Simulation summary

Crystal	Space group	Case	Functional	Work function [eV]
L10 PdNi	-	(1 1 0) surface plane, 11.3 Å thick film	RPBE	4.7
WP (tungsten phosphide)	P-6m2	(11-20) surface plane, 11.2 Å thick film	rVV10	4.9
Cu2GeSe4	I-42m	(101) surface, 9.5 Å film	DFT-PBEsol	5.4
CoNiGeSi	P21	(100) surface, 9.1 Å film	WC	4.5
zinc-blende boron phosphide	F-43m	(1 1 0) surface plane, 4.8 Å thick film	DFT-PBE	5.8
Si2CGe	R3m	(11-20) surface plane, 5.0 Å thick film	revPBE	4.6
LiNiCdIn intermetallic	F-43m	(1 1 0) surface plane, 4.5 Å thick film	DFT-PBEsol	3.8
Sr2N (strontium subnitride)	R-3m	(11-20) surface plane, 5.7 Å thick film	DFT (LDA)	2.5
CoNi2Al3	P-3m1	(10-10) surface, 7.0 Å film	DFT (LDA)	4.5
Al (aluminum)	-	(0001) thin film, thickness ≈ 12 Å, Fe substituted for the outermost Al	DFT-PBEsol	4.9
SrLa intermetallic	-	(11-20) thin film, thickness ≈ 8 Å, Ca substituted for the outermost Sr	DFT-PBEsol	2.9
AuCuAl2 intermetallic	P2_1/m	(0 0 1) surface plane, 6.3 Å thick film	DFT (LDA)	4.6